Simulation summary

Crystal & Symmetry & System & Method & Result \\
\hline
Sr₂NiZn₃Ga₄ & C222 & lead on the gallium site (site 1 of 3), 1 in 12 & r²SCAN & a-axis lattice constant 6.143 Å; unit cell dimension b 6.149 Å; unit-cell edge length c 10.59 Å; mean dopant–neighbour distance over the 4 closest atoms 2.787 Å; ΔV_atom/V_atom 2.309 % \\
Ca2BiSbO6 & R-3 & - & GGA-PBEsol & a-axis lattice constant 5.863 Å; unit-cell edge length c 14.15 Å \\